Formula & Symmetry & Method & Bulk modulus K [GPa] \\
\hline
TaW$_2$GeSi$_5$ & C2, No. 5 & DFT-r2SCAN & 214 \\
AlB2-type BaGa2 & P6/mmm & r2SCAN+rVV10 & 43 \\
Cr$_5$C$_4$N & Amm2, No. 38 & DFT-PBEsol & 379 \\
LaCuTeSe & P21/c & r2SCAN+rVV10 & 62 \\
CaCuO$_3$ & Pnma, No. 62 & DFT-r2SCAN & 161 \\
Ti$_2$Te & P4/nmm, No. 129 & r2SCAN+D4 & 46 \\
Th$_2$CF$_2$ & P-3m1, No. 164 & DFT-r2SCAN & 124 \\
Ba$_4$PtBi$_2$ & I-42d, No. 122 & r2SCAN+rVV10 & 29 \\
Ga$_4$Si & I4/m, No. 87 & DFT-PBEsol & 64 \\
BAsSe$_3$ & C2/m, No. 12 & r2SCAN+rVV10 & 29 \\
Li2Mn5O10 & P-1 & r2SCAN+U & 114 \\
Ba3Y4O9 & R32 & DFT-r2SCAN & 110 \\
triclinic NaAsP2O7 & P1 & DFT-r2SCAN & 48 \\
MnNiAs & P4/nmm, No. 129 & DFT-r2SCAN & 111 \\
Nb5ReNi2B6 & Amm2 & DFT-r2SCAN & 284 \\
SrHfGeO$_5$ & C2/c, No. 15 & DFT-r2SCAN & 112 \\
Zn$_4$Zr$_3$TiN$_8$ & P3m1, No. 156 & DFT-r2SCAN & 191 \\
diselenium pentoxide (Se$_2$O$_5$) & P2$_1$/c, No. 14 & r2SCAN+D4 & 21 \\
niobium(II) oxide (NbO) & Pm-3m, No. 221 & DFT-r2SCAN & 260 \\
Ti$_4$Nb$_2$GaAlH$_2$ & C2, No. 5 & DFT-r2SCAN & 140 \\
V$_5$C$_4$ & I4/m, No. 87 & DFT-PBEsol & 251 \\
CsHg$_2$F$_6$ & Fm-3m, No. 225 & DFT-r2SCAN & 67 \\
Ta$_9$WRe$_3$Ru$_2$ & I4mm, No. 107 & DFT-r2SCAN & 267 \\
Ca$_2$Ge$_3$Cl$_2$F$_{12}$ & P1, No. 1 & r2SCAN+rVV10 & 24 \\
BiSiSe$_2$ & R-3m, No. 166 & r2SCAN+rVV10 & 65 \\
Mg$_2$CoB$_6$ & Pmma, No. 51 & DFT-PBEsol & 189 \\
CuZnS2 & P3m1 & DFT-r2SCAN & 82 \\
LiRaN & P213 & r2SCAN+rVV10 & 43 \\
SiB & P6$_3$/mmc, No. 194 & DFT-r2SCAN & 157 \\
RbTlMn$_3$Te$_4$ & Pbam, No. 55 & r2SCAN+rVV10 & 24 \\
Ni$_4$Be$_8$Ge & I4/m, No. 87 & DFT-r2SCAN & 168 \\
Ra$_2$CuO$_3$ & Cmcm, No. 63 & r2SCAN+U & 81 \\